{"formula": "PbSi9", "sg": "I-4", "case": "+3.6% shear deformation between [110] and [001]", "xc": "PET-OMAD-S (machine-learned potential)", "total energy per atom referenced to zero strain [meV/atom]": 4.726, "τ [GPa]": 1.970}
{"formula": "InAlPSb", "sg": "P3m1", "case": "-0.8% (10-10) biaxial strain", "xc": "SevenNet-l3i5 (machine-learned potential)", "total energy per atom referenced to zero strain [meV/atom]": 0.936, "mean in-plane normal stress in the tension-positive convention [GPa]": -0.676}
{"formula": "Mo4GaSe8", "sg": "F-43m", "case": "-0.8% biaxial strain in the (001) plane", "xc": "PET-OMat-S (machine-learned potential)", "total energy per atom referenced to zero strain [meV/atom]": 1.207, "mean in-plane normal stress in the tension-positive convention [GPa]": -1.167}
{"formula": "Hf3S4Se2", "case": "freestanding sheet, in-plane strain: +0.75%, biaxial", "xc": "PET-OMAD-S+D3(BJ) (machine-learned potential)", "total energy per atom referenced to zero strain [meV/atom]": 1.060, "average in-plane stress σ2D (+ tensile, − compressive) [N/m]": 0.601}
{"formula": "Fe2Ni2N", "sg": "P4/mmm", "case": "+2.4% (001) biaxial strain", "xc": "MACE-MPA-0 (machine-learned potential)", "total energy per atom referenced to zero strain [meV/atom]": 8.516, "mean in-plane normal stress in the tension-positive convention [GPa]": 5.462}
{"formula": "WMo2S6", "case": "sheet, +0.8% biaxial strain in its plane", "xc": "Stillinger-Weber (force field)", "total energy per atom referenced to zero strain [meV/atom]": 1.553, "average in-plane stress σ2D (+ tensile, − compressive) [N/m]": 1.082}
{"formula": "Re2RuPtSi2", "sg": "Pmn21", "case": "-0.8% biaxial strain in the (010) plane", "xc": "MACE-MPA-0 (machine-learned potential)", "total energy per atom referenced to zero strain [meV/atom]": 1.308, "mean in-plane normal stress in the tension-positive convention [GPa]": -1.972}
{"formula": "indium bismuthide", "sg": "Immm", "case": "uniaxially strained by -1% along [100]", "xc": "MACE-MPA-0 (machine-learned potential)", "total energy per atom referenced to zero strain [meV/atom]": 0.472, "longitudinal stress in uniaxial tension (+) or compression (−) [GPa]": -0.504}
{"formula": "GeSc2Se2Te2", "sg": "I-4m2", "case": "+1% biaxial strain in the (001) plane", "xc": "PET-OMat-S (machine-learned potential)", "total energy per atom referenced to zero strain [meV/atom]": 2.150, "mean in-plane normal stress in the tension-positive convention [GPa]": 1.263}
{"formula": "BaNCTeCl", "sg": "P21/m", "case": "+2.4% equibiaxial strain in (100), other strain components zero", "xc": "PBE", "total energy per atom referenced to zero strain [meV/atom]": 2.981, "mean in-plane normal stress in the tension-positive convention [GPa]": 0.745}
{"formula": "Co3Ni2Si10", "sg": "C2/m", "case": "+4.5% shear deformation between [100] and [010]", "xc": "GFN1-xTB (tight binding)", "total energy per atom referenced to zero strain [meV/atom]": 1.687, "τ [GPa]": 0.971}
{"formula": "Ir2CoNi5Si8", "sg": "Pm", "case": "uniaxially strained by -1% along [010]", "xc": "MACE-MPA-0 (machine-learned potential)", "total energy per atom referenced to zero strain [meV/atom]": 0.221, "longitudinal stress in uniaxial tension (+) or compression (−) [GPa]": -0.557}
{"formula": "SnGe4Si", "sg": "P3m1", "case": "-2.25% equibiaxial strain in (11-20), other strain components zero", "xc": "GFN1-xTB (tight binding)", "total energy per atom referenced to zero strain [meV/atom]": 13.30, "mean in-plane normal stress in the tension-positive convention [GPa]": -3.980}
{"formula": "InFeO3", "sg": "R32", "case": "+3% uniaxial strain along [0001]", "xc": "SevenNet-0 (machine-learned potential)", "total energy per atom referenced to zero strain [meV/atom]": 4.934, "longitudinal stress in uniaxial tension (+) or compression (−) [GPa]": 4.534}
{"formula": "1T-hafnium disulphide", "sg": "P-3m1", "case": "+1% (0001) biaxial strain", "xc": "LDA", "total energy per atom referenced to zero strain [meV/atom]": 1.970, "mean in-plane normal stress in the tension-positive convention [GPa]": 1.715}
{"formula": "AgAl", "sg": "P-6m2", "case": "+1% biaxial strain in the (0001) plane", "xc": "EAM (force field)", "remark": "doubtful: it relaxed to a cell whose proportions differ from the given one's by over 8%", "total energy per atom referenced to zero strain [meV/atom]": 2.047, "mean in-plane normal stress in the tension-positive convention [GPa]": 1.876}
{"formula": "In2AlN2As", "sg": "Pm", "case": "+1.6% equibiaxial strain in (010), other strain components zero", "xc": "MACE-MPA-0 (machine-learned potential)", "total energy per atom referenced to zero strain [meV/atom]": 5.949, "mean in-plane normal stress in the tension-positive convention [GPa]": 3.268}
{"formula": "Cd8S3Te5", "sg": "P3m1", "case": "uniaxial ε_[0001] = +2%, ε⊥ = 0", "xc": "PBEsol", "total energy per atom referenced to zero strain [meV/atom]": 2.415, "longitudinal stress in uniaxial tension (+) or compression (−) [GPa]": 1.488}
{"formula": "In2Ga2SSe3", "sg": "P3m1", "case": "+4.5% biaxial strain in the (0001) plane, other dimensions held", "xc": "PET-OMat-S+D3(BJ) (machine-learned potential)", "total energy per atom referenced to zero strain [meV/atom]": 30.41, "mean in-plane normal stress in the tension-positive convention [GPa]": 3.744}
{"formula": "rock-salt lanthanum phosphide", "sg": "Fm-3m", "case": "+2.4% (001) biaxial strain", "xc": "PET-OMat-S (machine-learned potential)", "total energy per atom referenced to zero strain [meV/atom]": 15.63, "mean in-plane normal stress in the tension-positive convention [GPa]": 3.587}
{"formula": "In2GaPAs2", "sg": "Imm2", "case": "+1.5% biaxial strain in the (100) plane", "xc": "r2SCAN", "total energy per atom referenced to zero strain [meV/atom]": 4.693, "mean in-plane normal stress in the tension-positive convention [GPa]": 1.965}
{"formula": "WMoSeTe2S", "sg": "P3m1", "case": "+1% biaxial strain in the (0001) plane", "xc": "PBEsol", "remark": "doubtful: it includes the strain energy of another functional's geometry", "total energy per atom referenced to zero strain [meV/atom]": 3.423}
{"formula": "HgZnSSe", "sg": "P3m1", "case": "+0.8% biaxial strain in the (0001) plane", "xc": "PET-MAD-S 1.6 (machine-learned potential)", "total energy per atom referenced to zero strain [meV/atom]": 0.897, "mean in-plane normal stress in the tension-positive convention [GPa]": 0.736}
{"formula": "monoclinic CoGe", "sg": "C2/m", "case": "-2.4% biaxial strain in the (001) plane", "xc": "PBEsol", "remark": "doubtful", "total energy per atom referenced to zero strain [meV/atom]": 15.86}
{"formula": "Ni8GeSi7", "sg": "Pm", "case": "+1% (100) biaxial strain", "xc": "GFN1-xTB (tight binding)", "remark": "doubtful: it relaxed to a cell whose proportions differ from the given one's by over 8%", "total energy per atom referenced to zero strain [meV/atom]": 0.684, "mean in-plane normal stress in the tension-positive convention [GPa]": 1.014}
{"formula": "Zr10Al3Sb3", "sg": "P-62m", "case": "-1.2% (0001) biaxial strain", "xc": "SevenNet-l3i5 (machine-learned potential)", "total energy per atom referenced to zero strain [meV/atom]": 3.418, "mean in-plane normal stress in the tension-positive convention [GPa]": -2.135}
{"formula": "In4Te2SeS", "sg": "I-4m2", "case": "+3% (001) biaxial strain", "xc": "PET-MAD-S 1.6 (machine-learned potential)", "total energy per atom referenced to zero strain [meV/atom]": 11.14, "mean in-plane normal stress in the tension-positive convention [GPa]": 2.000}
{"formula": "HfZrTi2S8", "sg": "P3m1", "case": "+3% (0001) biaxial strain", "xc": "PET-MAD-S 1.6+D3(BJ) (machine-learned potential)", "total energy per atom referenced to zero strain [meV/atom]": 18.36, "mean in-plane normal stress in the tension-positive convention [GPa]": 4.434}
{"formula": "NaAg3Li4S4", "sg": "P-43m", "case": "+2% biaxial strain in the (001) plane, other dimensions held", "xc": "LDA", "total energy per atom referenced to zero strain [meV/atom]": 5.401, "mean in-plane normal stress in the tension-positive convention [GPa]": 2.357}
{"formula": "InAlAsSb", "sg": "P3m1", "case": "uniaxially strained by +0.5% along [11-20]", "xc": "PBEsol", "total energy per atom referenced to zero strain [meV/atom]": 0.154, "longitudinal stress in uniaxial tension (+) or compression (−) [GPa]": 0.341}
{"formula": "In2Ga2P3As", "sg": "R3m", "case": "+3% uniaxial strain along [0001], other dimensions held", "xc": "LDA", "total energy per atom referenced to zero strain [meV/atom]": 9.212, "longitudinal stress in uniaxial tension (+) or compression (−) [GPa]": 4.134}
{"formula": "FePtNi2", "sg": "Pmm2", "case": "uniaxial ε_[100] = +1.5%, ε⊥ = 0", "xc": "SevenNet-l3i5 (machine-learned potential)", "total energy per atom referenced to zero strain [meV/atom]": 2.256, "longitudinal stress in uniaxial tension (+) or compression (−) [GPa]": 3.824}